Simulation summary

| formula | symmetry | system | functional | remark | result |
|---|---|---|---|---|---|
| SiC | P63mc | interstitial O at the C core of the basal 90° Shockley partial, 4H polytype, Burgers vector 1/3⟨1-100⟩, line along ⟨11-20⟩, glide plane (0001), core structure: glide set, with the single-period reconstruction, one defect per 12.3 Å of line | HSE06 on r²SCAN geometries | the same calculation in r2SCAN missed its lab check in Si; the core shifts or is rebuilt, so it depends on the defects' spacing | dislocation binding energy for a Fermi level 0.51 eV above the valence band maximum, positive if attractive 7.04 eV; dislocation binding energy for a Fermi level 2.61 eV above the valence band maximum, positive if attractive 4.19 eV |
| elemental silicon (Si) | Fd-3m | V interstitial at the perfect screw (0°) dislocation, Burgers vector 1/2⟨110⟩, line along ⟨110⟩, core structure: glide set, reconstructed with a double period, one defect per 15.4 Å of line | dielectric-dependent r²SCAN hybrid on r²SCAN geometries | the same calculation in r2SCAN missed its lab check; the clean core has a lower form, which was corrected for | dislocation binding energy of the defect with charge +1, positive if attractive 0.44 eV |
| gallium monoarsenide (GaAs) | F-43m | Sb substituting for As at the As-core 60° perfect dislocation, Burgers vector 1/2⟨110⟩, line along ⟨110⟩, glide plane (111), core structure: glide set, with a 5/7 ring and a single period, one defect per 16.0 Å of line | HSE06 on r²SCAN geometries | the same calculation in r2SCAN missed its lab check in Si | dislocation binding energy of the defect with charge 0, positive if attractive 0.38 eV |
| gallium(III) antimonide (GaSb) | F-43m | Cu interstitial at the Sb-core 90° Shockley partial dislocation, Burgers vector 1/6⟨112⟩, line along ⟨110⟩, glide plane (111), core structure: glide set, with the double-period reconstruction, one defect per 17.3 Å of line | HSE06 on r²SCAN geometries | the same calculation in r2SCAN missed its lab check in Si; the core shifts or is rebuilt, so it depends on the defects' spacing; includes the potential of a charged line, which depends on the cell; an electronic state is unsure | dislocation binding energy with the Fermi level at the middle of the band gap, positive if attractive, defect charge +1 in the bulk and -3 at the dislocation core 0.76 eV |
| aluminium arsenide (AlAs) | F-43m | Zn interstitial at the Al-core 90° Shockley partial dislocation, Burgers vector 1/6⟨112⟩, line along ⟨110⟩, glide plane (111), core structure: glide set, with the double-period reconstruction, one defect per 16.1 Å of line | DFT-r2SCAN | this method missed its lab check in Si | dislocation binding energy of the defect with charge 0, positive if attractive 1.13 eV |
| indium monophosphide (InP) | F-43m | Ga_P substitutional defect at a 90° Shockley partial with P core, Burgers vector 1/6⟨112⟩, line along ⟨110⟩, glide plane (111), core structure: glide set, with the double-period reconstruction, one defect per 16.7 Å of line | HSE06 on r²SCAN geometries | the same calculation in r2SCAN missed its lab check in Si | dislocation binding energy of the defect with charge 0, positive if attractive 1.91 eV; dislocation binding energy of the defect with charge -1, positive if attractive 1.94 eV; dislocation binding energy of the defect with charge -2, positive if attractive 2.06 eV |
| cadmium(II) telluride (CdTe) | F-43m | interstitial Na at the full screw dislocation core, Burgers vector 1/2⟨110⟩, line along ⟨110⟩, core structure: shuffle set, in the middle of a six-membered ring, one defect per 18.5 Å of line | DFT-r2SCAN | this method missed its lab check in Si; the core shifts or is rebuilt, so it depends on the defects' spacing | dislocation binding energy of the defect with charge +1, positive if attractive 0.18 eV |
| Ge | Fd-3m | interstitial N at the 90° Shockley partial, Burgers vector 1/6⟨112⟩, line along ⟨110⟩, glide plane (111), core structure: glide set, with the double-period reconstruction, one defect per 16.1 Å of line | dielectric-dependent r²SCAN hybrid on r²SCAN geometries | the same calculation in r2SCAN missed its lab check in Si; the core shifts or is rebuilt, so it depends on the defects' spacing; an electronic state is unsure | dislocation binding energy of the defect with charge -1, positive if attractive 1.91 eV |
| aluminium nitride (AlN) | P63mc | Sn substituting for Al at a c-type threading screw dislocation (TSD), b = [0001], line direction [0001], lowest-energy core found, one defect every 10.0 Å along the line | HSE06 on r²SCAN geometries | the same calculation in r2SCAN missed its lab check in Si | dislocation binding energy for a Fermi level 1.8 eV above the valence band maximum, positive if attractive 1.49 eV; dislocation binding energy for a Fermi level 3.94 eV above the valence band maximum, positive if attractive 3.52 eV |
| boron nitride (BN) | F-43m | C_B at the perfect screw dislocation, Burgers vector 1/2⟨110⟩, line along ⟨110⟩, lowest-energy core found, one defect per 10.2 Å of dislocation line | DFT-r2SCAN | this method missed its lab check in Si | dislocation binding energy with the Fermi level at the middle of the band gap, positive if attractive, defect charge +1 in the bulk and -1 at the dislocation core 1.45 eV; dislocation binding energy of the defect with charge +1, positive if attractive 0.90 eV; dislocation binding energy of the defect with charge 0, positive if attractive 3.22 eV; dislocation binding energy of the defect with charge -1, positive if attractive 5.51 eV |
| GaP | F-43m | Si on P's site at the Ga core of the 30° Shockley partial, Burgers vector 1/6⟨112⟩, line along ⟨110⟩, glide plane (111), core structure: glide set, with its core atoms paired along the line, one defect per 15.4 Å of line | DFT-r2SCAN | this method missed its lab check in Si; includes the potential of a charged line, which depends on the cell | dislocation binding energy for a Fermi level 0.42 eV above the valence band maximum, positive if attractive 0.74 eV; dislocation binding energy for a Fermi level 1.47 eV above the valence band maximum, positive if attractive 0.14 eV |
| zinc(II) sulfide (ZnS) | F-43m | substitutional Mg on the Zn site at the S-core 30° Shockley partial, Burgers vector 1/6⟨112⟩, line along ⟨110⟩, glide plane (111), core structure: glide set, unreconstructed, one defect per 15.2 Å of line | DFT-r2SCAN | this method missed its lab check in Si | dislocation binding energy for a Fermi level 0.99 eV above the valence band maximum, positive if attractive 0.19 eV; dislocation binding energy for a Fermi level 2.47 eV above the valence band maximum, positive if attractive 0.19 eV |